DFT results

## rutile SnO2 (100) surface, 9.5 Å thick film
HSE06@PBE results
CBM depth below vacuum: 6.32 eV
lab value: SnO2 (P42/mnm): electron affinity 4.8 eV

## tetragonal MgHg4Te5 (100) surface (I-4m2, no. 119), 4.6 Å thick film
PBEsol results
CBM depth below vacuum: 3.82 eV

## monoclinic Ga3PAsSb (010) surface (Cm, no. 8), 8.1 Å thick film
PBEsol results
CBM depth below vacuum: 4.08 eV

## rhombohedral ZnSnN2 (11-20) surface (R3m, no. 160), 5.1 Å thick film
PBE results
CBM depth below vacuum: 5.00 eV